At the rVV10 level, ordered SnS₁.₅Se₀.₅ in Fmm2 (under 12 GPa) shows a DOS within ~0.2 eV of E_F of 0.496 states/eV per atom. At the r²SCAN+rVV10 level, PtSeTe in C2/m shows a DOS within ~0.2 eV of E_F of 0.329 states/eV per atom, a G_Hill of 31.33 GPa, a polycrystalline Young's modulus (Hill) of 77.94 GPa, a VRH Poisson's ratio of 0.244, a polycrystalline longitudinal sound velocity of 3.113 km/s and a transverse elastic wave velocity in the polycrystal of 1.812 km/s. According to HSE12s, Fe₃Co₃Ni₄ in P3m1 has a DOS within ~0.2 eV of E_F of 0.283 states/eV per atom, a spin polarisation near the Fermi level of -29.10 % and a maximum local spin moment of 3.232 Bohr magnetons. According to PBEsol, CoB in I41/amd (+0.5% biaxial strain in the (001) plane) (remark: doubtful: the average over energy may be far from the value at the Fermi level itself, and can even change the other way) has a DOS within ~0.2 eV of E_F of 0.716 states/eV per atom.